r2SCAN predicts that Ce2 O2 P1 in P-3m1 has an interband ε2 (0.5 eV) of 4.2, an interband ε2 (0.75 eV) of 1.6, an interband ε2 (1 eV) of 1.2, an interband ε2 (1.25 eV) of 1.1, an interband ε2 (1.5 eV) of 4.8 and an interband ε2 (2 eV) of 8.4.
r2SCAN predicts that Ag1 Al5 La2 in Cmcm has an interband ε2 (3 eV) of 17 and an interband ε2 (5 eV) of 6.1.